Within B3LYP-D4/C-PCM, the second transition state in the aqueous oxidation of the Ge-Si bond of GeH(OH)2-SiH3 (a cluster model of SiGe) by H2SO5 (3 further explicit waters, etchant at 1 mol/L, its parts already together, multistep oxidation; at this point: Ge-Si breaks and H transfer) is found to have a Ge(central)–Si(leaving) bond length of 2.478 Å and an absolute value of the imaginary frequency of 59 1/cm.
Within B3LYP-D4/C-PCM, the second transition state in the aqueous oxidation of the Ge-Si bond of GeH(SiH3)(OH)-SiH3 (a cluster model of SiGe) by H2O2 with F⁻ (3 further explicit waters, etchant at 1 mol/L, its parts already together, multistep oxidation; at this point: 2 H transfers) is found to have a Ge(central)–Si(leaving) bond length of 2.406 Å and an absolute value of the imaginary frequency of 404 1/cm.
Within B3LYP-D4/C-PCM, TS3 (aqueous Ge–Si cleavage by OH⁻, Ge(SiH₃)(OH)₂-SiH₃ cluster model of SiGe) (6 further explicit waters, etchant at 1 mol/L, associative path; at this point: H transfer) is found to have a Ge(central)–Si(leaving) bond length of 4.074 Å and an absolute value of the imaginary frequency of 1115 1/cm.
the first intermediate in the aqueous oxidation of the Ge-Si bond of Ge(SiH3)(OH)2-SiH3 (a cluster model of SiGe) by HO2⁻ (2 further explicit waters, etchant at 1 mol/L, multistep oxidation; at this point: with the bond whole) was studied in B3LYP-D4/C-PCM, where its Ge(central)–Si(leaving) bond length equals 2.692 Å.
Within B3LYP-D4/C-PCM, TS3, Ge-Si scission of GeH(OH)₂-SiH₃ (SiGe cluster) by HF₂⁻ + NH₄⁺, aqueous (3 further explicit waters, etchant at 1 mol/L, its parts already together, associative path; at this point: 2 H transfers) is found to have a Ge(central)–Si(leaving) bond length of 4.242 Å and an absolute value of the imaginary frequency of 692 1/cm.